DFT results

- HgCdSe2 (P3m1, no. 156), at a pressure of 1 GPa: HSE06 calculated band gap 0.23 eV
- La2LuAlO6 (P4/mmm): r2SCAN heat of formation -3.50 eV/atom